Simulation summary

alpha-quartz SiO2 [P3_221, #154], Pd_Si defect, in its lowest form at each charge by DD-r²SCAN (remark: the spin is unsure; the supercell may bias an open shell's anisotropy; not checked against measurements) → lowest eigenvalue of the elastic dipole tensor in charge state 0 (positive for lattice expansion) -5.8 eV, intermediate eigenvalue of the elastic dipole tensor in charge state 0 (positive for lattice expansion) 3.1 eV, maximum eigenvalue of the elastic dipole tensor Pij for q = 0 (positive = expansive) 7.3 eV
cubic Y2O3, N_O-V_O complex, in the lowest form on its migration path by r2SCAN (remark: a rival form or path lies close; not checked against measurements) → lowest principal value of the elastic dipole tensor for q = +1, EF = E_VBM (positive = expansive) -0.6 eV, elastic dipole tensor, middle principal component, q = +1, EF at VBM, positive if the defect expands the lattice 5.6 eV, largest principal value of the elastic dipole tensor in charge state +1 with the Fermi level at the VBM (positive for lattice expansion) 6.8 eV
hafnon (HfSiO4), P_Si-H_i complex, in its lowest form at each charge by DD-r²SCAN (remark: not checked against measurements) → lowest principal value of the elastic dipole tensor for q = -2, EF = E_VBM (positive = expansive) 3.2 eV, elastic dipole tensor, middle principal component, q = -2, EF at VBM, positive if the defect expands the lattice 8.8 eV, largest principal value of the elastic dipole tensor in charge state -2 with the Fermi level at the VBM (positive for lattice expansion) 25.2 eV
InGaZnO4 [P2/m, #10], Sn_Ga-V_O complex, with its cations ordered, in its lowest form at each charge by r2SCAN (remark: the pair may not be bound; not checked against measurements) → lowest principal value of the elastic dipole tensor for q = +3, EF = E_VBM (positive = expansive) 11.4 eV, elastic dipole tensor, middle principal component, q = +3, EF at VBM, positive if the defect expands the lattice 18.1 eV, largest principal value of the elastic dipole tensor in charge state +3 with the Fermi level at the VBM (positive for lattice expansion) 31.8 eV
wurtzite ZnO [P6_3mc, #186], Sb_Zn defect, in its lowest form at each charge by r2SCAN (remark: not checked against measurements) → lowest principal value of the elastic dipole tensor for q = +3, EF = E_VBM (positive = expansive) 14.6 eV, elastic dipole tensor, middle principal component, q = +3, EF at VBM, positive if the defect expands the lattice 21.9 eV, largest principal value of the elastic dipole tensor in charge state +3 with the Fermi level at the VBM (positive for lattice expansion) 21.9 eV
hexagonal GaN, Rh_Ga defect, in its lowest form at each charge by DD-r²SCAN (remark: not checked against measurements) → lowest principal value of the elastic dipole tensor for q = +1, EF = E_VBM (positive = expansive) -1.1 eV, elastic dipole tensor, middle principal component, q = +1, EF at VBM, positive if the defect expands the lattice 3.5 eV, largest principal value of the elastic dipole tensor in charge state +1 with the Fermi level at the VBM (positive for lattice expansion) 10.3 eV
ZrSiO4 [I41/amd], vacancy of O next to a vacancy of O, in its lowest form at each charge by HSE06 (remark: the supercell may bias an open shell's anisotropy; not checked against measurements) → lowest principal value of the elastic dipole tensor for q = +1, EF = E_VBM (positive = expansive) -9.3 eV, elastic dipole tensor, middle principal component, q = +1, EF at VBM, positive if the defect expands the lattice -5.2 eV, largest principal value of the elastic dipole tensor in charge state +1 with the Fermi level at the VBM (positive for lattice expansion) 0.6 eV
rutile GeO2 [P4_2/mnm, #136], W_Ge defect, in its lowest form at each charge by DD-r²SCAN (remark: the supercell may bias an open shell's anisotropy; not checked against measurements) → lowest principal value of the elastic dipole tensor for q = +1, EF = E_VBM (positive = expansive) 7.8 eV, elastic dipole tensor, middle principal component, q = +1, EF at VBM, positive if the defect expands the lattice 9.2 eV, largest principal value of the elastic dipole tensor in charge state +1 with the Fermi level at the VBM (positive for lattice expansion) 17.9 eV